1. bare Cu(100) slab, reaction HfCp(NMe2)3 → C11H22HfN3* + H* (by C-H scission; HfCp(NMe2)3 = (cyclopentadienyl)tris(dimethylamido)hafnium), cell footprint 1.01 nm²: optB88-vdW//r²SCAN+rVV10 (remark: r2SCAN+rVV10 missed its lab check on barriers; crowded by its periodic images; the adsorbed molecule has a nearly broken bond) surface reaction barrier starting from the adsorbed state 1.27 eV
2. amorphous HfO2 with 6.7 OH per nm², reaction O-[C4H12NSi]* + Hf(OiPr)4 → O-Hf(OiPr)3* + [C4H12NSi]OiPr (Hf(OiPr)4 = tetraisopropoxohafnium) at a full inhibitor layer of bis(dimethylamino)dimethylsilane (bound by SiMe2(NMe2)2 + H* → SiC4H12N* + C2H7N; 1.7 per nm²), less one molecule per cell,, 1.19 nm² cell: rev-vdW-DF2//r²SCAN+rVV10 (remark: not checked against measurements; crowded by its periodic images; one patch of a glass that a learned potential made) surface reaction barrier starting from the adsorbed state 1.47 eV
3. hydroxylated monoclinic ZrO2(-111), with 4.5 bridging OH per nm², carrying the product of O-H* + Ru(dmpd)2 → O-Ru(dmpd)* + Hdmpd, reaction Ru(dmpd)* + H2 → RuH* + Hdmpd, cell footprint 1.33 nm²: HSE06-D3(BJ)//r²SCAN+rVV10 (remark: not checked against measurements; includes a rearrangement of the surface; the precursor's own reaction is doubtful) surface reaction barrier starting from the adsorbed state 0.97 eV
4. bare cubic TaN(100), distorted, reaction Hf(NEtMe)4 → C12H31HfN4* + H* (by C-H scission, with the H going to the surface's N; Hf(NEtMe)4 = tetrakis(ethylmethylamido)hafnium), 1.54 nm² cell: optB88-vdW//r²SCAN+rVV10 (remark: r2SCAN+rVV10 missed its lab check on barriers; a structure isn't fully relaxed; its electronic state is in doubt; the ideal slab's distortion is peculiar to this cell) surface reaction barrier starting from the adsorbed state 1.05 eV, E$_{TS}$ relative to the separated reactants -2.38 eV